Simulation summary

crystal, symmetry, system, method, remark, result
C6Ta3TiV2, P3m1, "point defect Ti_Ta (q = 0) (site 1 of 3), 48 atoms per supercell", HSE06, -, density of electronic states g(E) within roughly 0.4 eV on either side of the Fermi level 0.302 states/eV per atom
Ir3RuSi2, Pmc21, "point defect Ni_Si (10-fold site), 6.25% Ni doping", PBEsol, -, density of electronic states g(E) within roughly 0.4 eV on either side of the Fermi level 0.590 states/eV per atom
Ti13Co2, P-1, -, HSE06, -, density of electronic states g(E) within roughly 0.4 eV on either side of the Fermi level 0.745 states/eV per atom
Hf5Se7Te3, P3m1, "point defect V_Te (q = 0) (site 1 of 3), 45 atoms per supercell", rev-vdW-DF2, -, density of electronic states g(E) within roughly 0.4 eV on either side of the Fermi level 0.303 states/eV per atom
Hf2Se8SnZr, P2/m, -, HLE17, -, density of electronic states g(E) within roughly 0.4 eV on either side of the Fermi level 0.208 states/eV per atom
Hf3N8V3Zr2, R3m, "point defect O_N (site 5 of 8), 4.17% O doping", PBEsol, doubtful, density of electronic states g(E) within roughly 0.4 eV on either side of the Fermi level 0.488 states/eV per atom; near-E_F spin polarization 5.78 %; total magnetization of the cell 0.789 Bohr magnetons; largest local spin magnetic moment μ_spin 0.877 Bohr magnetons
Cd2S2SeSn2Te, P4mm, -, PBEsol, -, "density of electronic states g(E) within roughly 0.4 eV on either side of the Fermi level 0.193 states/eV per atom; energy of mixing ΔE_mix (reference states: Cd2Sn2Se3Te and Cd2Sn2S3Te, both in space group P4mm) 11.15 meV/atom"
Al6CuLa2Si4, R-3m, -, r2SCAN+SOC, -, density of electronic states g(E) within roughly 0.4 eV on either side of the Fermi level 0.272 states/eV per atom
AlFe4Si3, P4/mmm, -, HSE06, -, density of electronic states g(E) within roughly 0.4 eV on either side of the Fermi level 0.152 states/eV per atom
HfSe6TaTi, P3m1, "point defect V_Se (q = 0) (site 3 of 6), 36 atoms per supercell", rVV10, -, density of electronic states g(E) within roughly 0.4 eV on either side of the Fermi level 0.541 states/eV per atom
Co12P7Zr2, P-6, "point defect Sc_Zr (18-fold site), site fraction 1/4", PBEsol, -, density of electronic states g(E) within roughly 0.4 eV on either side of the Fermi level 0.737 states/eV per atom; near-E_F spin polarization -14.93 %; total magnetization of the cell 8.962 Bohr magnetons; largest local spin magnetic moment μ_spin 0.681 Bohr magnetons
Ca3Cu4Ni4, I-42m, "point defect Fe_Cu, site fraction 1/12", r2SCAN+rVV10, -, density of electronic states g(E) within roughly 0.4 eV on either side of the Fermi level 0.495 states/eV per atom; near-E_F spin polarization -22.23 %; total magnetization of the cell 4.308 Bohr magnetons; largest local spin magnetic moment μ_spin 3.130 Bohr magnetons
CNb4O8Sr2Ta, Fmm2, middle pair, MS-PBEl, -, density of electronic states g(E) within roughly 0.4 eV on either side of the Fermi level 0.185 states/eV per atom
CaMn4Si4Zr, P4/mmm, "point defect Ta_Zr, site fraction 1/4", PBEsol, -, density of electronic states g(E) within roughly 0.4 eV on either side of the Fermi level 0.571 states/eV per atom; near-E_F spin polarization 3.88 %; total magnetization of the cell 29.61 Bohr magnetons; largest local spin magnetic moment μ_spin 1.892 Bohr magnetons
AuSbTl, Pna21, "point defect Pb_Tl (site 2 of 2), site fraction 1/8", AM05, -, density of electronic states g(E) within roughly 0.4 eV on either side of the Fermi level 0.332 states/eV per atom
AlCTi2, R3m, "point defect V_Al (q = 0), 64 atoms per supercell", r2SCAN, -, density of electronic states g(E) within roughly 0.4 eV on either side of the Fermi level 0.442 states/eV per atom
C3Ta2Ti, P-3m1, "point defect V_Ta (q = 0) (site 2 of 2), 48 atoms per supercell", HSE06, -, density of electronic states g(E) within roughly 0.4 eV on either side of the Fermi level 0.202 states/eV per atom
Al3GaY2Zn4, P-4m2, -, r2SCAN, -, density of electronic states g(E) within roughly 0.4 eV on either side of the Fermi level 0.226 states/eV per atom
BCaPt3, P4mm, -, mBEEF, doubtful, density of electronic states g(E) within roughly 0.4 eV on either side of the Fermi level 0.360 states/eV per atom
AgCa2Ge3Zn4, P-4m2, -, HSE03, -, density of electronic states g(E) within roughly 0.4 eV on either side of the Fermi level 0.229 states/eV per atom
Ag3Mg3Pd2, P-62m, "point defect V_Mg (q = 0), 24 atoms per supercell", LDA, -, density of electronic states g(E) within roughly 0.4 eV on either side of the Fermi level 0.322 states/eV per atom
AuBi2Te, R-3m, -, PBEsol, doubtful: it relaxed to a cell whose proportions differ from the given one's by over 8%, density of electronic states g(E) within roughly 0.4 eV on either side of the Fermi level 0.548 states/eV per atom
Al4V2Y, I4/mmm, -, PBEsol, -, density of electronic states g(E) within roughly 0.4 eV on either side of the Fermi level 0.737 states/eV per atom
Nb5Cr4Al, P4/mmm, "neutral Al-on-Nb antisite (8-fold site), 40-atom cell", PBEsol, -, density of electronic states g(E) within roughly 0.4 eV on either side of the Fermi level 0.992 states/eV per atom; near-E_F spin polarization -7.07 %; total magnetization of the cell 4.16 Bohr magnetons; largest local spin magnetic moment μ_spin 0.561 Bohr magnetons
Fe4NiPt3, C2/m, -, optPBE-vdW, -, density of electronic states g(E) within roughly 0.4 eV on either side of the Fermi level 0.815 states/eV per atom; near-E_F spin polarization -25.82 %; largest local spin magnetic moment μ_spin 2.764 Bohr magnetons
AlNb2V3, P63/mmc, "point defect Mn_Nb, site fraction 1/12", PBEsol, -, density of electronic states g(E) within roughly 0.4 eV on either side of the Fermi level 1.035 states/eV per atom; near-E_F spin polarization -0.69 %; total magnetization of the cell 0.990 Bohr magnetons; largest local spin magnetic moment μ_spin 2.037 Bohr magnetons
CoMgNNi2, P4/mmm, -, PBEsol, -, density of electronic states g(E) within roughly 0.4 eV on either side of the Fermi level 0.664 states/eV per atom; near-E_F spin polarization -17.66 %; largest local spin magnetic moment μ_spin 1.018 Bohr magnetons
AgAuInY, Imm2, -, HSE06, -, density of electronic states g(E) within roughly 0.4 eV on either side of the Fermi level 0.303 states/eV per atom
CSi3Sn, Cm, -, LDA, -, density of electronic states g(E) within roughly 0.4 eV on either side of the Fermi level 0.154 states/eV per atom
Nb2Ti, I4/mmm, "point defect Ta_Ti, site fraction 1/9", HSE06, -, density of electronic states g(E) within roughly 0.4 eV on either side of the Fermi level 1.250 states/eV per atom
Cu3Ni3Sn2, Pm, -, rMS-RPBEl, -, density of electronic states g(E) within roughly 0.4 eV on either side of the Fermi level 0.507 states/eV per atom
PdS8Ti4, C2/m, -, BEEF-vdW, -, density of electronic states g(E) within roughly 0.4 eV on either side of the Fermi level 0.388 states/eV per atom